| formula | symmetry | case | functional | remark | result |
|---|---|---|---|---|---|
| exchange reaction MoF5(g) + Zn(C2H5)2(g) → Mo(C2H5)F4(g) + Zn(C2H5)F(g) | - | - | PW6B95-D3(BJ)//ωB97X-D3(BJ) | not checked against measurements | molar reaction enthalpy Δ_rH at T = 298 K -54.4 kJ/mol |
| fluorinated α-Al2O3(0001) with 15.3×10¹⁴ F/cm² | - | reaction Al(acnac)2* + F* → Al vacancy + AlF(acnac)2(g) (acnac = 4-iminopent-2-en-2-olate) at a top Al atom (originally bonded to 3 O and 3 F), 1.37 nm² cell | r²SCAN+rVV10 | not checked against measurements; a state may be metastable; crowded by its periodic images | desorption energy of the volatile etch product 2.30 eV |
| clean (0001) facet of Ru | - | reaction [C4H9S]* + Ru(chd)(CO)3 → [C4H9S]Ru(chd)(CO)2* + CO (Ru(chd)(CO)3 = tricarbonyl(1,3-cyclohexadiene)ruthenium) at a full inhibitor layer of butanethiol (bound by BuSH → C4H9S* + ½ H2; 5.7 per nm²), less one molecule per cell,, 1.57 nm² cell | r²SCAN+rVV10 | not checked against measurements; the top may be a constrained point on the way into the layer | apparent barrier (transition state vs. separated reactants) 2.85 eV |
| water attack in the aqueous phase that breaks the Si–Si bond of SiH2-Si on a (100)-type edge of a ten-atom silicon cage passivated with hydrogen | - | 3 further explicit waters, in pure water, direct path with no adduct | r²SCAN-D4/SMD//B3LYP-D4 | this method missed its lab check; no saddle was found, so a constrained structure stands in for it | Gibbs energy of the first transition state relative to the separated reactants (Si-O forms, Si-Si breaks and 2 H transfers, 25 °C) 120.3 kJ/mol |
| gaseous NbH2 | - | name: niobium dihydride | ωB97X-D3(BJ) | - | shortest Nb–H bond length (central atom to ligand) 1.786 angstrom; longest Nb(center)–H(ligand) distance 1.799 angstrom; θ(H–Nb–H) 119 deg |
| CH3CH2C adsorbed on the Ni/Si termination of NiSi(111) | - | - | RPBE//rev-vdW-DF2 | the same calculation in rev-vdW-DF2 missed its lab check | E_f (vs. CH4(g), H2(g)) 3.04 eV |
| Ga-substituted anatase TiO2 with 4 Ga on the Ti sublattice and 2 vacancies on the O sublattice per 8 f.u. | - | lowest arrangement found, stress-free, space group P1 | r²SCAN+rVV10 | not checked against measurements; the anatase cell is probably only metastable; the anatase cell is partly reconstructed | normalised weight w_O at the valence band edge 0.94; proportion of the conduction band edge derived from titanium states 0.87; proportion of the conduction band edge derived from gallium states 0.07; proportion of the conduction band edge derived from oxygen states 0.06 |
| HZO | Pc | hydrogen at an interstitial site (H_i), polar orthorhombic phase, Hf and Zr in alternate (001) planes, charge 0, spin 1/2, about C1 symmetry, nucleus: O with 2 Zr at 2.12 to 2.29 Å and 2 Hf at 2.13 to 2.20 Å, 2.29 Å from the atom with the most spin | DD-PBE0 on HSE06 geometries | this charge is never the stable one | ¹⁷O isotropic hyperfine coupling constant -4.82 MHz; anisotropic ¹⁷O hyperfine coupling constant b (A∥ = a + 2b) -3.06 MHz; ¹⁷O NQCC -1.25 MHz; atomic spin population (Voronoi partitioning) 0.030 electrons |
| amorphous In-Ga-Zn oxide (In:Ga:Zn = 1:2:1) | - | In atom (neighbours O at 2.09, 2.11, 2.18, 2.21 and 2.23 Å; nearest metal Ga at 2.88 Å; 2.44 Å from the defect) at an O vacancy (charge +1; the missing O was bonded to 3 In and 1 Ga; nearest metals In at 2.4 Å, In at 2.4 Å, In at 2.6 Å, Ga at 2.9 Å and Zn at 3.1 Å) | LAK on r²SCAN geometries | a learned potential made the glass; it may ionize in a larger cell; this form is never the stable one in HSE06 | s-orbital spin population in the atom's PAW sphere 0.018 electrons; on-site p spin magnetisation within the PAW radius 0.005 electrons; l = 2 spin population in the atom's PAW augmentation sphere 0.002 electrons |
| a-In–Ga–Zn–O with cation ratio In:Ga:Zn = 1:1:2 | - | In atom (bonded to 6 O; 3.74 Å from the defect) at an O vacancy holding two H (charge 0; as two H on metals; the missing O was bonded to 1 In and 3 Zn; nearest metals Zn at 1.8 Å, In at 2.1 Å, Zn at 2.1 Å, Zn at 2.6 Å and Zn at 3.5 Å) | HSE06 on r²SCAN geometries | such values missed their lab check, which had only other elements; a learned potential made the glass | ¹¹⁵In NMR quadrupolar coupling parameter C_Q -355 MHz |
| wurtzite-structure AlN alloyed with Sc at 16.7% cation-site occupancy, Sc atoms filling entire columns along c | - | stress-free, Al40Sc8N48 cell, uniform polarization reversal through the layered hexagonal structure | HSE06 on r²SCAN+rVV10 geometries | - | theoretical energy gap (at the transition state) 3.08 eV |
| fourth transition state in the aqueous cleavage of the Si-O bond of Si(OSiH3)2F-OSiH3 (a cluster model of SiO2) by F⁻ with NH4⁺ | - | 3 further explicit waters, etchant at 1 mol/L, its parts already together, associative path; at this point: Si-O breaks | ωB97M-V/SMD//B3LYP-D4 | - | Wiberg index of the scissile Si–O bond to the leaving group 0.15; central Si atomic charge (IAO) 1.91 e; intrinsic atomic orbital (IAO) charge of the departing oxygen -0.87 e |